{"compound": "PdAs2", "space_group": "C2/c", "system": "(001) surface, 5.3 Å film", "method": "LDA", "specific surface energy [J/m^2]": 1.34}
{"compound": "Sc2AlN3", "space_group": "I4/mmm", "method": "r2SCANh", "theoretical direct band gap [eV]": 1.461}